DFT results

Formula, Space group, Theory, Surface energy [J/m2]
Ni₉SiTe₂ (001), P4mm, DFT-r2SCAN, 0.07